Computed values

MoRb2Se4 (#62); r²SCAN+rVV10 (remark: without LO-TO splitting); highest Γ-point phonon frequency: 362 1/cm
MgNaF3 (#127); r²SCAN (remark: without LO-TO splitting); highest Γ-point phonon frequency: 548 1/cm
MoNbCsO6 (#74); HSE (remark: without LO-TO splitting); highest Γ-point phonon frequency: 935 1/cm
CuKTe2 (#127); r²SCAN+rVV10 (remark: without LO-TO splitting); highest Γ-point phonon frequency: 248 1/cm
ScHo3O6 (#148); r²SCAN (remark: without LO-TO splitting); highest Γ-point phonon frequency: 647 1/cm
HoCuSnCl6 (P3); r²SCAN (remark: without LO-TO splitting); highest Γ-point phonon frequency: 289 1/cm
HfCuKS3 (#63); r²SCAN (remark: without LO-TO splitting); highest Γ-point phonon frequency: 344 1/cm
CaO2C2N2 (#12); r²SCAN+rVV10 (remark: without LO-TO splitting); highest Γ-point phonon frequency: 2285 1/cm